DFT results

Formula & Case & Theory & Remark & Quadrupole coupling C_Q of ¹⁷O [MHz] \\
\hline
InGaZnO$_{4}$ quenched into the amorphous state at 3 K ps⁻¹ & O atom (bonded to 2 In, 1 Ga and 1 Zn; 2.70 Å from the defect) at an O vacancy holding one H (charge -1; as H on metal; the missing O was bonded to 2 Ga and 2 Zn; nearest metals Zn at 1.3 Å, Zn at 1.6 Å, Ga at 2.3 Å, In at 2.8 Å and Ga at 3.2 Å) & HSE06 on r²SCAN geometries & such values missed their lab check; a learned potential made the glass; it may ionize in a larger cell; metals trap two of the electrons, and in HSE06 such forms are almost never as stable as charge +1 & 4.02 \\
amorphous In-Ga-Zn oxide (In:Ga:Zn = 5:1:6) & O atom (bonded to 1 In and 3 Zn at 1.93 to 2.08 Å), defect-free, quenched sample 2 & HSE06 on r²SCAN geometries & such values missed their lab check; a learned potential made the glass & 2.71 \\
amorphous In-Ga-Zn oxide (In:Ga:Zn = 1:1:2) & O atom (bonded to 2 In and 2 Zn; 2.37 Å from the defect) at interstitial H (charge -1; as a hydroxyl; nearest metals Zn at 2.4 Å, Zn at 2.5 Å, Zn at 2.6 Å, In at 2.8 Å and Zn at 3.1 Å) & HSE06 on r²SCAN geometries & such values missed their lab check; a learned potential made the glass; it may ionize in a larger cell; metals trap two of the electrons, and in HSE06 such forms are almost never as stable as charge +1 & 0.74 \\
amorphous In-Ga-Zn oxide (In:Ga:Zn = 4:2:3) & O atom (bonded to 1 In and 2 Ga at 1.85 to 2.19 Å), defect-free, quenched sample 5 & LAK on r²SCAN geometries & such values missed their lab check; a learned potential made the glass & 4.46 \\